Calculated properties

crystal	space group	functional	calculated bandgap energy [eV]
ScZnInO4 (scandium zinc indium oxide)	No. 160	PBE0	4.20
In2GaAlS6	P-6m2	HSE06@PBE	1.29